First-principles data

compound, space group, method, remark, enthalpy of formation [eV/atom]
rhombohedral AgIn3Au2, "R3m, rhombohedral", PET-OMAD-S (machine-learned potential), -, -0.16
ZrTi2InC, P4/mmm, r2SCAN meta-GGA, -, -0.66
cubic MoWHfTa, "F-43m, cubic", GGA-PBEsol, -, -0.01
tetragonal Sn2Zr3Sc, "P-4m2, tetragonal", GGA-PBEsol, -, -0.51
TiVWSi6, Fmm2, GGA-PBEsol, -, -0.50
monoclinic Zn3CdS2Te2, "Pm, monoclinic", GGA-PBEsol, -, -0.53
Y2Ni2Sn, Immm, GGA-PBEsol, -, -0.62
2H-NbSe2, -, GGA-PBEsol, doubtful: it includes the strain energy of another functional's geometry, -0.85
orthorhombic V3WC4, "Amm2, orthorhombic", r2SCAN meta-GGA, -, 0.05
tetragonal GaKSe2, "I-42d, tetragonal", DFT-LDA, -, -0.96
monoclinic WMo2Ta3B6, "C2, monoclinic", GGA-PBEsol, -, -0.70
tetragonal CuAgYSi2, "I-4m2, tetragonal", MS2, -, -0.42
tetragonal MoWLu2, "P4mm, tetragonal", r2SCAN meta-GGA, -, 0.15
Cu4GaAl3, P4/mmm, AM05, doubtful: it includes the strain energy of another functional's geometry, -0.13
trigonal TiBaP2S8, "P-3, trigonal", PET-OMAD-S+D3(BJ) (machine-learned potential), -, -0.99
tetragonal GaV4Ge, "P4/mmm, tetragonal", SevenNet-l3i5 (machine-learned potential), -, -0.24
orthorhombic AlAuLiCa, "Cmc21, orthorhombic", r2SCAN meta-GGA, -, -0.57
rhombohedral KAsO3, "R-3, rhombohedral", GGA-PBEsol, -, -1.56
tetragonal TiHfGe2O8, "I-4, tetragonal", GGA-PBEsol, -, -2.49
Sr2Cu3O5, Cmmm, GGA-PBEsol, -, -1.54
rhombohedral Lu5N4, "R-3m, rhombohedral", PET-OMAD-S (machine-learned potential), doubtful: it includes the strain energy of another functional's geometry, -1.51
tetragonal GaAl3Ru6W2, "I4mm, tetragonal", DFT-LDA, doubtful: it includes the strain energy of another functional's geometry, -0.42
tetragonal SnPd2Rh, "P4/mmm, tetragonal", optB88-vdW, -, -0.35
monoclinic Li3Fr2Br5, "C2/m, monoclinic", r²SCAN+D3(BJ)-ATM, -, -1.98